crystal & symmetry & system & theory & result \\
\hline
Pb$_{3}$Zr$_{2}$SnO$_{9}$ & P4mm, no. 99 & - & PBEsol & theoretical min. direct gap 2.558 eV \\
HfPbGeSiO$_{8}$ & P2, no. 3 & - & PBEsol & average Hf-site bond length (6 nearest neighbors) 2.061 Å \\
LiRhCuBi & F$\bar{4}$3m, no. 216 & - & PBEsol & heat of formation -0.07 eV/atom \\
In$_{2}$SeS & - & 2D sheet, in-plane uniaxial ε = +4%, ⊥ shortest lattice translation, other dimensions kept constant & LDA & EA 4.94 eV \\
TaWS2Se2 & P3m1 & - & r²SCAN+rVV10 & density of states N(E) averaged over approximately E$_{F}$ ± 0.2 eV 0.404 states/eV per atom \\
LaInSeTe & R3m, no. 160 & - & PBE & frequency of the lowest Γ-point optical mode (negative values denote imaginary frequencies) 49.31 1/cm \\
TeSe$_{5}$ & C2, no. 5 & biaxial ε$_{∥}$ = +1.2%, (001) plane & PBE+D3(BJ) & longest Te bond length in the first coordination shell 2.634 Å; strain along the (001) plane normal -0.706 % \\
Cs2SnGeI6 & P4/m & -2% uniaxial strain along [100] & PBEsol & V/N 42.6 Å^3/atom \\